Simulation summary

Compound & Symmetry & Case & Theory & Remark & Result \\
\hline
Nb1 O8 Ta1 V2(001) & #71 & thickness t = 10.0 Å & hybrid DFT (HSE06) & doubtful & electron affinity 5.47 eV \\
As1 Ba1 O6 Sb1 & #149 & neutral arsenic self-interstitial, 27-site supercell, all Δμ = 0 relative to the elemental phases & DFT (r2SCAN) & - & formation energy 4.35 eV \\
titanium trisulphide & #11 & beryllium-on-sulfur substitution (site 3 of 3), 1/24 substitution & DFT (r2SCAN) & doubtful: the moment doesn't fit the electron count, so bands are partly filled on this k-mesh & calculated gap between filled and empty levels 0.000 eV \\
Sb1 Sc5 Se4(100) & #71 & thickness t = 11.0 Å & BEEF-vdW & - & density of states within about 0.2 eV of the Fermi level 0.665 states/eV per atom \\
Y3LuSi4 & Cm & - & PET-MAD-S 1.6 (machine-learned potential) & - & shear modulus (Hill average) 59.65 GPa; Young's modulus (Hill average) 141.8 GPa; highest zone-centre vibration of the computed cell 330.3 cm⁻¹; energy of mixing from YSi and LuSi in the Cmcm structure 12.55 meV/atom; Poisson's ratio (Hill average) 0.189; longitudinal speed of sound in a polycrystal 5.360 km/s \\
Ca2Cu2Ga & - & (100) film, about 8 Å thick, with Mg for the outermost Ca & DFT (r2SCAN) & - & work function 4.16 eV \\
Ca1 Co1 Ga4 Ni2(11-20) & #166 & thickness t = 6.0 Å & DFT (r2SCAN) & - & density of states within about 0.2 eV of the Fermi level 0.616 states/eV per atom \\
Ba1 Bi1 F1 Mg1 & #129 & - & PBEsol+D3 & doubtful: it includes the strain energy of another functional's geometry & formation energy -2.02 eV per atom \\
Nb4C2SiGe & P-6m2 & (11-20) surface, 8.0 Å film & PET-OMAD-S (machine-learned potential) & - & surface energy 2.50 J/m² \\
Hf1 S8 Ti7 & #187 & - & PET-OMAD-S (machine-learned potential) & - & formation energy -1.65 eV per atom \\
Br2 Cl4 Cs2 Te1(100) & #139 & thickness t = 15.1 Å & DFT (r2SCAN) & - & surface energy 0.10 J/m² \\
RuNi & P3m1 & (11-20) surface, 6.6 Å film & DFT-PBEsol & - & mean distance to the nearest neighbour 2.433 Å; distance between the film's outermost nuclei 5.157 Å; shortest distance between two atoms 2.363 Å \\
Ag1 La5 Zn4 & #123 & - & DFT-PBEsol & without LO-TO splitting & highest zone-center phonon 123 cm⁻¹ \\
Ge2 La1 Ni1 Ru1(100) & #119 & thickness t = 12.2 Å & DFT-PBEsol & - & surface energy 1.55 J/m² \\
Ag7 Al5 Y1 & #5 & neutral silver vacancy (next to 5 Ag, 5 Al and 2 Y), periodic cell with 26 atoms & TM & - & density of states within about 0.4 eV of the Fermi level 0.332 states/eV per atom \\
In5P3Sb2 & C2 & neutral In vacancy (site 3 of 3), 40-atom cell, from the pure elements & AM05 & doubtful: it includes the strain energy of another functional's geometry & formation energy 3.27 eV \\
In1 La2 Zn1 & #123 & - & r2SCAN+SOC & - & volume 28.7 Å³ per atom \\
Mg2 O4 V1 & #227 & phosphorus-on-oxygen substitution, 1/16 substitution & r2SCAN-L & - & density of states within about 0.4 eV of the Fermi level 0.258 states/eV per atom; spin polarisation near the Fermi level 98.64 %; net spin moment of the cell 3 μB; largest spin moment on one atom 1.168 μB \\
Co1 Sn4(010) & #68 & thickness t = 11.5 Å & DFT-PBEsol & - & surface energy 0.60 J/m² \\
Y2RhGa6 & P-3 & - & r2SCAN+rVV10 & - & density of states within about 0.4 eV of the Fermi level 0.513 states/eV per atom \\
Cd3 Se4 Te1 Zn2 & #8 & - & DFT (r2SCAN) & - & lattice constant a 7.358 Å; lattice constant b 4.248 Å; lattice constant c 17.78 Å \\
Se2 Te1 Y2(010) & #71 & thickness t = 8.4 Å & hybrid DFT (HSE06) & - & calculated smallest direct gap 2.547 eV \\
Nb1 Pt1 Si1(001) & #62 & thickness t = 7.4 Å & HSE12 & - & density of states within about 0.2 eV of the Fermi level 0.321 states/eV per atom \\
C4 Si2 Ta3 Ti3 & #164 & neutral nitrogen at an interstitial site, 48-site supercell, all Δμ = 0 relative to the elemental phases & BEEF-vdW & doubtful: it includes the strain energy of another functional's geometry & formation energy -0.71 eV \\